ordered PbHf₀.₅Zr₀.₅O₃ in R3m, rhombohedral, (11-20) biaxial strain, ε = -1.2%; SevenNet-l3i5+D3(BJ) (machine-learned potential); E_strained − E_unstrained 3.014 meV atom⁻¹; mean in-plane stress σ∥ (positive = tensile) -2.802 GPa
RhMg in Pm-3m, on the lattice of RhAl; r²SCAN; calculated energy gap 0.00 eV
HfGeSi2O8 in C222; PBEsol; volume 10.4 Å3/atom
MnZn3 in P-6m2; PBEsol (remark: not the ground state); magnetic moment per atom 0.46 μB per atom
FeCrBaO₄ in Cm, monoclinic; r²SCAN; largest local spin magnetic moment μ_spin 3.860 μB
WNbO₅ in Amm2, orthorhombic; LDA (remark: doubtful: this method may have relaxed the cell to another structure than the given one); volume 13.1 Å3/atom
Ni₂AgCoGe₄ in Pm, monoclinic; PBE; volume 15.0 Å3/atom
PtB in P63/mmc, on the lattice of LiB; r²SCAN+rVV10; calculated energy gap 0.00 eV
ordered Ge₀.₉Si₀.₁ in I-4m2, tetragonal; HSE06; calculated Eg^dir 0.931 eV
I-AuBr in I41/amd; optB88-vdW; me* 0.66 m_e
HfSi₂ in P6/mmm, hexagonal; r²SCAN; density ρ 8.059 g/cm3; mean NN distance 2.510 Å; lattice parameter a 4.016 Å; unit-cell parameter c 3.461 Å; shortest Hf nearest-neighbor distance 2.893 Å; vs observed: HfSi2 (Cmcm): density = 8 g/cm³
Ge₂Sb₂Te₅ in Cm, monoclinic, (001) biaxial strain, ε = +3%; CHGNet 0.3.0 (machine-learned potential); E_strained − E_unstrained 3.944 meV atom⁻¹; mean in-plane stress σ∥ (positive = tensile) 0.574 GPa